According to DD-PBE0, Cl interstitial in amorphous In-Ga-Zn-O (In:Ga:Zn = 1:4:1) (E_F = E_CBM, with respect to ½Cl2, site geometry at charge -1: chloride ion, d(Cl–Ga) = 2.32 Å, d(Cl–In) = 2.61 Å) (remark: a learned potential made the glass; not checked against measurements; one site in one model; includes a lasting rearrangement of the glass) has an E^f (q = -1) of -2.26 eV.
At the HISS level, an O vacancy with 2 N in place of 2 O beside it near the interface of amorphous HfO2 on amorphous In2O3 (1.3 Å into the amorphous In2O3 from interface 1) (remark: one site in one model; a metastable level in HSE06; the glass itself may hold the carrier; a nearby site is lower; a lower state of another sort isn't counted; the same calculation in HSE06 missed its lab check) shows a thermodynamic transition level ε(+4/+3) relative to the valence band maximum of amorphous In2O3 of 2.35 eV.